First-principles data

DD-r²SCANH with spin-orbit coupling predicts that AgCd2InS4 (Cm) has a calculated band gap of 1.59 eV.